DFT results

## Ge DB (Si3≡Ge•) near the relaxed-Si₀.₇₅Ge₀.₂₅(001)/SiO₂ interface, 0.5 Å into the Si0.75Ge0.25 from interface 2, total charge +1, reaction: Ge-H → bare Ge + H in a nearby bond
hybrid DFT (HSE06) results
remark: one path at one site in one model; the products have a lower arrangement; this method missed its lab check
final-state energy relative to the neutral passivated site and a hole at the valence-band top of Si₀.₇₅Ge₀.₂₅: 1.79 eV